DFT results

TiTaCSi [R3m], at 3 GPa; DFT (PBE); lattice parameter a 3.061 Å; lattice parameter c 19.87 Å; mass density 8.310 g cm⁻³; mean nearest-neighbor separation 2.280 Å; smallest first-neighbour distance of silicon 2.744 Å; longest center-to-vertex distance in the Si coordination polyhedron 3.061 Å
rhombohedral SnSi₆C₇ [R3m], +2% isotropic strain within the (0001) plane; PET-OMat-S (machine-learned potential); volume per atom 11.7 A^3/atom